Simulation summary

r2SCAN-D4//ωB97X-D3(BJ) predicts that the vapor-phase conversion of NbCl5 and AlH(CH3)2 into NbHCl4 and Al(CH3)2Cl by exchange of ligands (remark: not checked against measurements) has a ΔH of reaction at 298 K of -62.4 kJ/mol.
ωB97M-V//r2SCAN+rVV10 gives the reaction F* + H* → HF(g) (recombinative desorption) at an atom of a step's edge and a top atom bonded to it (Si-F and C-H) on otherwise H-covered 4H-SiC(000-1) with bilayer steps (2.62 nm² cell) (remark: not checked against measurements) a net reaction energy to the desorbed, separated products of 4.49 eV, a ΔE_rxn (adsorbed products, before desorption) of 4.20 eV and a desorption energy E_des (gaseous product) of 0.29 eV.
r2SCAN-D4//ωB97X-D3(BJ) predicts that the gas-phase ion-pair formation e⁻ + Ru(dmae) → Ru⁻ + dmae⁺ (rearranged) + e⁻ (dmae: 2-dimethylaminoethoxo) (remark: not checked against measurements; a ground state's spin is unsure; an atom's spin-orbit lowering may be too small) has a thermochemical reaction threshold ΔE(0 K) of 7.45 eV.
r2SCAN-D4/SMD//B3LYP-D4 gives the reaction of SiCl3-Cl with aqueous H3O⁺ that breaks the Si-Cl bond by acid hydrolysis (microsolvated by 3 extra waters, 1 mol/L etchant, associative route, not the most favorable path found) (remark: this method missed its lab check; probably too high, as the hydronium must stay beside the bond) a Gibbs free energy barrier at 25 °C (largest rise from the reactants or any preceding minimum) of 87.3 kJ/mol.
r2SCAN+rVV10 gives MoCl5 adsorbed on a full inhibitor layer of acetylacetone (enol) (bound by Hacac → C5H7O2* + ½ H2; 2.7 per nm²) on bare Co(0001) surface (lateral cell area: 1.47 nm²) (remark: the adsorbed precursor is ionized, so this holds only at about one per cell; the inhibitors move aside, over an unknown barrier) a d(Cl_mol···H_inh), shortest of 2.50 Å, a vertical position of the precursor's Mo atom relative to the topmost non-hydrogen atom of the unperturbed layer, positive above of 3.1 Å and a net charge of the adsorbed molecule by Bader charge analysis of -0.88 e.
scalar-relativistic r2SCAN gives an isolated neutral Tc–Ru atom pair (lowest-lying state found, classical elastic scattering, repulsive part of the interaction, Tc initially at rest, vs. Ru lab kinetic energy) (remark: not checked against measurements) an elastic stopping cross section at 203 eV of 445 eV Å², an elastic stopping cross section at 610 eV of 908 eV Å², an elastic stopping cross section at 2032 eV of 1800 eV Å² and an elastic stopping cross section at 6097 eV of 2910 eV Å².
optB88-vdW//r2SCAN+rVV10 gives (1,3-cyclohexadiene)(p-cymene)ruthenium adsorbed on a full inhibitor layer of acetylacetone (enol) (bound by Hacac + NH2* → C5H7O2* + NH3; 3.4 per nm²) on amorphous Si3N4 with 4.3×10¹⁴ cm⁻² NH2 and 4.3×10¹⁴ cm⁻² NH (lateral cell area: 1.16 nm²) (remark: not checked against measurements; one patch of a glass that a learned potential made; the slab has a lower form) a molecular adsorption energy (negative if bound) of -1.13 eV.
B2GP-PLYP-D3(BJ)//ωB97X-D3(BJ) gives the splitting of a free BrF4 molecule into neutral BrF3 and F fragments (remark: not checked against measurements) a bond dissociation energy D_0 of 1.04 eV.